Calculated properties

r2SCAN gives interstitial H in amorphous Sn-Zn oxide (Sn:Zn = 1:1) (charge -1, with H bonded to Sn at 1.78 Å, and 2.58 Å from the nearest O) (remark: a learned potential made the glass; this method's wavenumbers just missed their lab check) a highest-frequency H vibrational mode (harmonic) of 1676 cm⁻¹ and a net charge on H by Bader partitioning of -0.43 e. r2SCAN gives H interstitial in amorphous In-Mg-Zn-O (In:Mg:Zn = 3:1:2) (-1 charge state, H–Zn and H–In bond lengths 1.68 and 1.78 Å, shortest H···O distance 2.42 Å) (remark: a learned potential made the glass; this method's wavenumbers just missed their lab check) a highest-frequency H vibrational mode (harmonic) of 1762 cm⁻¹ and a net charge on H by Bader partitioning of -0.40 e. r2SCAN predicts that amorphous indium tin oxide (In:Sn = 1:1 in atomic ratio) with interstitial hydrogen (-1 charge state, H–Sn and H–In bond lengths 1.76 and 2.21 Å, shortest H···O distance 2.44 Å) (remark: a learned potential made the glass; this method's wavenumbers just missed their lab check) has a highest-frequency H vibrational mode (harmonic) of 1700 cm⁻¹ and a net charge on H by Bader partitioning of -0.39 e. r2SCAN gives a substitutional H on an O site in amorphous indium tungsten oxide (In/W = 14/1) (charge state -1, H–In bond lengths 1.80, 1.86 and 2.44 Å, nearest H–O distance 2.37 Å) (remark: a learned potential made the glass; this method's wavenumbers just missed their lab check) a highest-frequency H vibrational mode (harmonic) of 1736 cm⁻¹ and a net charge on H by Bader partitioning of -0.43 e.